DFT results

At the DFT-r2SCAN level, Na2CdPbO4 (I-42m) shows a volume per atom of 17 Å3/atom.